Calculated properties

amorphous In-Ga-Zn oxide (In:Ga:Zn = 4:2:3), Ga atom (with a share of the trapped electrons; neighbours O at 1.87, 1.90 and 1.97 Å; nearest metal In at 2.65 Å; 1.51 Å from the defect) at an O vacancy (charge 0; the missing O was bonded to 1 In and 2 Ga; nearest metals Ga at 1.5 Å, In at 1.7 Å, Ga at 2.9 Å, In at 3.0 Å and Zn at 3.2 Å) by r2SCAN meta-GGA (remark: such values missed their lab check; a learned potential made the glass) -> nuclear quadrupole coupling constant C_Q of ⁷¹Ga 23.7 MHz, quadrupole asymmetry parameter η 0.82
low-density a-InGaZnO4 (ρ = 5.53 g/cm³), Ga atom (bonded to 5 O; 2.92 Å from the defect) at an O vacancy holding one H (charge +1; as H on metal; the missing O was bonded to 1 In and 2 Zn; nearest metals Zn at 1.5 Å, Zn at 1.6 Å, In at 2.5 Å, Ga at 2.9 Å and Zn at 3.4 Å) by LAK on r2SCAN geometries (remark: such values missed their lab check; a learned potential made the glass) -> nuclear quadrupole coupling constant C_Q of ⁷¹Ga 26.7 MHz
a-In–Ga–Zn–O with cation ratio In:Ga:Zn = 1:3:2, Ga atom (bonded to 5 O at 1.85 to 2.19 Å), quenched structure 1, no defects by r2SCAN meta-GGA (remark: such values missed their lab check; a learned potential made the glass) -> nuclear quadrupole coupling constant C_Q of ⁷¹Ga -14.5 MHz, quadrupole asymmetry parameter η 0.55
amorphous Ga2O3, Ga atom (bonded to 5 O; 2.99 Å from the defect) at interstitial H (charge +1; as a hydroxyl; nearest metals Ga at 2.4 Å, Ga at 2.5 Å, Ga at 3.0 Å, Ga at 3.3 Å and Ga at 3.4 Å) by HSE06 on r2SCAN geometries (remark: such values missed their lab check; a learned potential made the glass) -> nuclear quadrupole coupling constant C_Q of ⁷¹Ga 13.0 MHz
a-In–Ga–Zn–O with cation ratio In:Ga:Zn = 2:1:1, Ga atom (bonded to 4 O; 2.90 Å from the defect) at interstitial H (charge -1; as a hydroxyl; nearest metals Zn at 2.4 Å, Ga at 2.9 Å, In at 2.9 Å, In at 2.9 Å and In at 3.0 Å) by r2SCAN meta-GGA (remark: such values missed their lab check; a learned potential made the glass; it may ionize in a larger cell; metals trap two of the electrons, and in HSE06 such forms are almost never as stable as charge +1) -> nuclear quadrupole coupling constant C_Q of ⁷¹Ga -16.8 MHz, quadrupole asymmetry parameter η 0.59
a-In–Ga–Zn–O with cation ratio In:Ga:Zn = 2:3:1, Ga atom (bonded to 5 O at 1.80 to 2.16 Å), quenched structure 1, no defects by r2SCAN with semicore states (remark: such values missed their lab check; a learned potential made the glass) -> nuclear quadrupole coupling constant C_Q of ⁷¹Ga -13.6 MHz
a-In–Ga–Zn–O with cation ratio In:Ga:Zn = 2:2:1, Ga atom (bonded to 4 O at 1.79 to 1.88 Å), quenched structure 1, no defects by r2SCAN meta-GGA (remark: such values missed their lab check; a learned potential made the glass) -> nuclear quadrupole coupling constant C_Q of ⁷¹Ga -24.0 MHz, quadrupole asymmetry parameter η 0.26
a-In–Ga–Zn–O with cation ratio In:Ga:Zn = 1:1:4, Ga atom (bonded to 4 O at 1.82 to 1.88 Å) (the lower in coupling of 2 such), quenched structure 4, no defects by r2SCAN with semicore states (remark: such values missed their lab check; a learned potential made the glass) -> nuclear quadrupole coupling constant C_Q of ⁷¹Ga 9.9 MHz
amorphous In-Ga oxide (In:Ga = 1:2), Ga atom (bonded to 4 O; to 5 O without the defect; 1.75 Å from the defect) at an O vacancy (charge 0; the missing O was bonded to 2 In and 2 Ga; nearest metals Ga at 1.8 Å, In at 1.8 Å, Ga at 2.2 Å, In at 2.8 Å and Ga at 3.5 Å) by r2SCAN meta-GGA (remark: such values missed their lab check; a learned potential made the glass; includes a lasting rearrangement of the glass) -> nuclear quadrupole coupling constant C_Q of ⁷¹Ga -15.2 MHz, quadrupole asymmetry parameter η 0.84
a-In–Ga–Zn–O with cation ratio In:Ga:Zn = 1:3:6, Ga atom (bonded to 4 O at 1.83 to 1.92 Å), quenched structure 4, no defects by r2SCAN with semicore states (remark: such values missed their lab check; a learned potential made the glass) -> nuclear quadrupole coupling constant C_Q of ⁷¹Ga -11.5 MHz
a-InGaO (In:Ga = 1:5), Ga atom (bonded to 4 O; 3.66 Å from the defect) at an O vacancy holding one H (charge +1; as H on metal; the missing O was bonded to 3 Ga; nearest metals Ga at 1.8 Å, Ga at 2.2 Å, Ga at 2.3 Å, Ga at 2.8 Å and Ga at 3.4 Å) by LAK on r2SCAN geometries (remark: such values missed their lab check; a learned potential made the glass) -> nuclear quadrupole coupling constant C_Q of ⁷¹Ga -14.6 MHz
amorphous In-Ga-Zn oxide (In:Ga:Zn = 4:1:1), Ga atom (bonded to 6 O; 3.25 Å from the defect) at interstitial H (charge -1; as H on metal; nearest metals In at 1.7 Å, In at 2.1 Å, In at 3.1 Å, Ga at 3.2 Å and Ga at 3.4 Å) by r2SCAN meta-GGA (remark: such values missed their lab check; a learned potential made the glass; usually not the lowest form at this charge; the sign means little, as η is near 1) -> nuclear quadrupole coupling constant C_Q of ⁷¹Ga -11.4 MHz, quadrupole asymmetry parameter η 0.90